PBEsol predicts that Co2FeCu7 (Pm) has a volume of 11.1 A^3/atom.
r2SCAN gives CuAu-ordered GaAlN2 (P-4m2) (at 8 GPa) a volume of 10.5 A^3/atom.
LDA gives InCu2 (Cmcm) a volume of 14.3 A^3/atom.
r²SCAN+D4 gives La4TeSe3At4 (Cm) a volume of 40.6 A^3/atom.
PET-OMat-S (machine-learned potential) gives In3RhPd5Gd3 (Imm2) a volume of 19.9 A^3/atom.
AM05+U predicts that Zn5MgO6 (P-3m1) (at 3 GPa) has a volume of 9.0 A^3/atom.
HISS+SOC gives MgW2Si2 (P4/mbm) a volume of 14.2 A^3/atom.
r2SCAN gives TaZr3CN3 (Amm2) a volume of 11.9 A^3/atom.